{"compound": "pristine CoSi2(111) terminated by a complete Si–Co–Si triple layer", "system": "surface Si atom (bonded to 3 Co and Si, and to O of the adsorbate; 0.1 Å above the adsorbate-free surface's top heavy atom) beside intact adsorbed Co(CO)3(NO), surface concentration Γ = 0.91 nm⁻²", "method": "r²SCAN ΔSCF on r²SCAN+rVV10 geometries", "remark": "its lab check passed, but had no case like this; at best metastable, as a reacted form is lower", "silicon 2p3/2 electron binding energy below the Fermi level after calibration against a single experimental peak [eV]": 99.45, "ΔEB(Si 2p3/2) relative to the substrate line [eV]": 0.06, "Si 2p3/2 initial-state shift vs. the substrate line [eV]": 0.14, "ΔBE_final(Si 2p3/2) vs. substrate peak [eV]": -0.08}
{"compound": "zinc-blende InAs", "space_group": "F-43m", "system": "interstitial H, charge +1, no free-carrier scattering, 1e20 defects/cm³", "method": "PBEsol (partly with r²SCAN force constants) + T-matrix and Boltzmann transport", "remark": "the same calculation in r2SCAN missed its lab check on dopants that give free carriers; the defect's scattering is probably a little low; the host's gap nearly or wholly closes in this functional; rough, as an atom is too loosely held to be harmonic", "mean phonon relaxation rate due to defect scattering at 0.5 THz [ns⁻¹]": 0.74, "mean phonon relaxation rate due to defect scattering at 1 THz [ns⁻¹]": 90, "mean phonon relaxation rate due to defect scattering at 1.5 THz [ns⁻¹]": 39, "mean phonon relaxation rate due to defect scattering at 2 THz [ns⁻¹]": 34}
{"compound": "gas-phase dissociation MeCN⁺ → CH2CN + H⁺", "system": "parent molecule: acetonitrile", "method": "ωB97M-V//ωB97X-D3(BJ)", "remark": "not checked against measurements", "reaction energy for dissociation at 0 K [eV]": 5.66}
{"compound": "bare Mo(110)", "system": "tetrakis(dimethylamido)hafnium adsorbed on a full inhibitor layer of ethanol (bound by EtOH → C2H5O* + ½ H2; 5.9 per nm²), less one molecule per cell,, 1.54 nm² cell, gas at 10 Pa", "method": "transition-state theory on r²SCAN+rVV10", "remark": "not checked against measurements; the reference layer relaxed to a lower form; with estimated vibrations", "log10(θ) at adsorption-desorption equilibrium for the intact molecule, 250 °C, reactions ignored": -9.8}
{"compound": "amorphous form of AlF3", "system": "reaction Al(Me2amd)* + 2 F* → Al vacancy + AlF2(Me2amd)(g) (Me2amd = N,N'-dimethylacetamidinate) at a top Al atom (originally bonded to 5 F), 1.39 nm² supercell", "method": "HSE06-D3(BJ)//r²SCAN+rVV10", "remark": "not checked against measurements; one site of one small amorphous model", "energy required for desorption of the etch product [eV]": 3.51}
{"compound": "gas-phase dissociative electron attachment e⁻ + GaH(OiPr) → Ga(OiPr) + H⁻", "method": "B2GP-PLYP-D3(BJ)//ωB97X-D3(BJ)", "remark": "not checked against measurements", "thermochemical threshold at 0 K [eV]": 0.46}
{"compound": "H-covered Si(001)-2×1", "system": "band of the Si-H stretch of SiH2 bonded to two Si (4 modes per cell) at the reacting site before the step H* + H* → H2(g) (with both atoms from the first of two neighbouring top atoms that aren't dimerised (SiH-H and SiH-H); each site atom also has an outer H), 2.4 nm² cell", "method": "rev-vdW-DF2", "average length of the stretching bonds [angstrom]": 1.501}
{"compound": "dissociation of adsorbed CN into C* and N* on Rh(211)", "method": "harmonic transition-state theory on rev-vdW-DF2", "remark": "this method missed its lab check on barriers", "decadic logarithm of the forward rate coefficient in s⁻¹ at 200 °C": -4.0, "decadic logarithm of the forward rate coefficient in s⁻¹ at 300 °C": -1.0, "decadic logarithm of the forward rate coefficient in s⁻¹ at 400 °C": 1.0, "log10 of the site-normalized backward rate constant in s⁻¹ at unit coverages, 300 °C": -1.5}
{"compound": "amorphous In2O3", "system": "In atom (bonded to 5 O; 2.76 Å from the defect) at interstitial H (charge -1; as H on metal; nearest metals In at 1.8 Å, In at 1.9 Å, In at 2.8 Å, In at 2.9 Å and In at 3.5 Å)", "method": "r2SCAN", "remark": "not checked against measurements; a learned potential made the glass; usually not the lowest form at this charge; without the cell's charged background, about 0.2 eV higher per unit of positive charge; with the core hole its sign may differ", "In 1s BE shift (initial state only) vs. mean In BE of the defect-free film [eV]": 0.26, "initial-state chemical shift of the In 1s XPS binding energy from the same atom's defect-free value [eV]": -0.14}
{"compound": "amorphous Ga-Zn oxide (Ga:Zn = 1:5)", "system": "O atom (neighbours Zn at 1.97 Å (which has 4 O), Zn at 1.98 Å (4 O), Zn at 2.02 Å (4 O), Zn at 2.05 Å (4 O); 2.67 Å from the defect) at interstitial H (charge 0; as H on metal; nearest metals Zn at 1.7 Å, Zn at 1.8 Å, Zn at 3.0 Å, Zn at 3.2 Å and Zn at 3.3 Å)", "method": "r2SCAN", "remark": "a learned potential made the glass; this form is never the stable one in HSE06", "integrated s spin density within the atom's PAW sphere [electrons]": 0.002, "p-projected spin density integrated over the atomic PAW sphere [electrons]": 0.070}
{"compound": "the second transition state in the aqueous cleavage of the Ge-O bond of Ge(OH)3-OSiH3 (a cluster model of SiGe's oxide) by water", "system": "3 further explicit waters, in pure water, associative path; at this point: 2 H transfers", "method": "B3LYP-D4/C-PCM", "internuclear distance of the scissile Ge–O bond to the leaving group [angstrom]": 1.878, "magnitude of the imaginary frequency ν‡ [cm⁻¹]": 612}
{"compound": "m-ZrO2 (100) slab in vacuum (P21/c, 8 cation layers)", "system": "unpassivated", "method": "HSE06 on r²SCAN+rVV10 geometries", "remark": "not checked against measurements; the k-mesh can miss a band edge", "ionisation energy (mean of both faces) [eV]": 8.24, "electron affinity referenced to the mean vacuum level of the two surfaces [eV]": 3.25, "calculated energy gap (counting any surface states) [eV]": 4.99}
{"compound": "surface reaction SiH3SiH2_ads → SiH3_ads + SiH2_ads on TaSi2(10-12), Si termination", "method": "harmonic transition-state theory on rev-vdW-DF2", "remark": "this method missed its lab check on barriers; only an estimate, as no saddle converged", "decadic logarithm of the forward rate coefficient in s⁻¹ at 200 °C": 10.7, "decadic logarithm of the forward rate coefficient in s⁻¹ at 300 °C": 11.0, "decadic logarithm of the forward rate coefficient in s⁻¹ at 400 °C": 11.2, "log10 of the site-normalized backward rate constant in s⁻¹ at unit coverages, 300 °C": 8.4}
{"compound": "AlFI2* → AlFI* + I* on Al/Rh-terminated RhAl(110)", "method": "harmonic transition-state theory on rev-vdW-DF2", "remark": "this method missed its lab check on barriers; a bond is so stretched that an adsorbate may be little more than its pieces", "decadic logarithm of the forward rate coefficient in s⁻¹ at 200 °C": 10.7, "decadic logarithm of the forward rate coefficient in s⁻¹ at 300 °C": 11.0, "decadic logarithm of the forward rate coefficient in s⁻¹ at 400 °C": 11.3}
{"compound": "K + Pb system (two neutral atoms in free space)", "system": "positive sign corresponds to δ+ on Pb, lowest electronic state obtained", "method": "scalar-relativistic r²SCAN", "permanent dipole moment (PDM) at R = 0.3 Å [D]": 3.26, "permanent dipole moment (PDM) at R = 0.35 Å [D]": 3.43, "permanent dipole moment (PDM) at R = 0.4 Å [D]": 1.51, "permanent dipole moment (PDM) at R = 0.45 Å [D]": -1.51, "permanent dipole moment (PDM) at R = 0.5 Å [D]": -2.42, "permanent dipole moment (PDM) at R = 0.6 Å [D]": -3.72}
{"compound": "Ir2Si", "space_group": "Pnma", "method": "rev-vdW-DF2", "nearest-neighbor Ir-Ir distance [angstrom]": 2.760, "shortest Ir-Si interatomic distance [angstrom]": 2.413, "nearest-neighbor Si-Si distance [angstrom]": 3.339}